Calculated properties

pre-reactive complex in the gas-phase reaction of HfCl4 with HN(CH3)2 forming Hf(N(CH3)2)Cl3 and HCl, singlet state; PW6B95-D3(BJ)//ωB97X-D3(BJ) (remark: not checked against measurements); enthalpy minus the summed enthalpies of the isolated reactants, all at 298 K: -105.5 kJ mol⁻¹
product complex of the gas-phase ligand exchange Rh(acac)(cod) + AlI3 → Rh(cod)I + Al(acac)I2, singlet; acac: acetylacetonate, cod: 1,5-cyclooctadiene; ωB97M-V//ωB97X-D3(BJ) (remark: not checked against measurements); enthalpy minus the summed enthalpies of the isolated reactants, all at 298 K: -235.3 kJ mol⁻¹
product complex of the gas-phase ligand exchange MoO2I2 + Al(N(CH3)2)3 → MoO2(N(CH3)2)I + Al(N(CH3)2)2I, singlet state; PBE0-D3(BJ)//ωB97X-D3(BJ) (remark: not checked against measurements); enthalpy minus the summed enthalpies of the isolated reactants, all at 298 K: -222.6 kJ mol⁻¹
reactant complex (RC) of the oxidative addition RhCl3(g) + HF(g) → RhHCl3F(g), singlet state; ωB97M-V//ωB97X-D3(BJ) (remark: not checked against measurements; a ground state's spin is unsure); enthalpy minus the summed enthalpies of the isolated reactants, all at 298 K: -49.4 kJ mol⁻¹
complex between the products ZrBrF3 and HF of the gas-phase ZrF4 + HBr protolysis, singlet state; ωB97M-V//ωB97X-D3(BJ) (remark: not checked against measurements); enthalpy minus the summed enthalpies of the isolated reactants, all at 298 K: -10.7 kJ mol⁻¹
the reactant complex of the gas-phase protolysis Al(C2H5)2F + HF → Al(C2H5)F2 + C2H6, singlet; PBE0-D3(BJ)//ωB97X-D3(BJ) (remark: not checked against measurements); enthalpy minus the summed enthalpies of the isolated reactants, all at 298 K: -47.1 kJ mol⁻¹
reactant complex of the gas-phase oxidative addition MoHCp(CO)2 + HCl → MoH2CpCl(CO)2, singlet state; ωB97M-V//ωB97X-D3(BJ) (remark: not checked against measurements); enthalpy minus the summed enthalpies of the isolated reactants, all at 298 K: -57.4 kJ mol⁻¹
the reactant complex of the gas-phase protolysis Al(CH3CH(CH3)O)(CH3)(NH2) + NH3 → Al(CH3CH(CH3)O)(NH2)2 + CH4, singlet; PW6B95-D3(BJ)//ωB97X-D3(BJ) (remark: not checked against measurements); enthalpy minus the summed enthalpies of the isolated reactants, all at 298 K: -91.0 kJ mol⁻¹